Simulation summary

HSE06-D3(BJ)//r²SCAN+rVV10 run on dried amorphous SiO2 with 1.4 × 10¹⁴ free OH/cm² and strained, exposed surface Si, reaction Si2H6 → SiH2(SiH3)* + H* (opening one of the surface's Si-O bonds), 1.45 nm² supercell (remark: not checked against measurements; one patch of a glass that a learned potential made; the slab has a lower form) finished: reaction energy to the adsorbed products, relative to the separated reactants = -1.85 eV
RPBE//rev-vdW-DF2 run on surface reaction between MoCl5* and BH2* giving MoCl4* and BH2Cl* on molybdenum (110) (remark: this method puts whole depositions too far uphill) finished: reaction energy at infinite separation of the adsorbed species = -0.51 eV
optB88-vdW//rev-vdW-DF2 run on reaction Ti(CH3NCH2)* → Ti* + CH3NCH2* on Si-terminated TiSi(210) (axes b < c < a) (remark: this method puts whole depositions too far uphill) finished: reaction energy at infinite separation of the adsorbed species = 0.83 eV
rev-vdW-DF2 run on reaction Al(iPr-amd)(C2H5)* → Al(iPr-amd)* + C2H5* on Al/Ni-terminated NiAl(110), iPr-amd: N,N'-diisopropylacetamidinate (remark: this method puts whole depositions too far uphill) finished: reaction energy at infinite separation of the adsorbed species = 0.38 eV